rutile GeO₂ [P4₂/mnm, No. 136], Ar diffusing interstitially, path: the lowest for long-range travel along one line, charge 0
functional: DFT-r2SCAN
remark: not checked against measurements
migration energy E_m at ΔV/V_0 = -1.5% (hydrostatic): 0.294 eV
migration energy E_m at ΔV/V_0 = +1.5% (hydrostatic): 0.213 eV
hopping barrier for (001) biaxial strain of -2%: 0.446 eV
hopping barrier for (001) biaxial strain of +2%: 0.212 eV
activation energy for migration in the most favorable orientation, uniaxially stressed along [100] to -1% strain: 0.215 eV
activation energy for migration in the most favorable orientation, uniaxially stressed along [100] to +1% strain: 0.192 eV